{"compound": "AlGa2BN4", "space_group": "Amm2", "method": "PBE", "remark": "doubtful: the cell and its end members may not have kept one structure", "ΔE_mix vs. Amm2 AlB3N4 and Amm2 AlGa3N4 [meV/atom]": 145.2}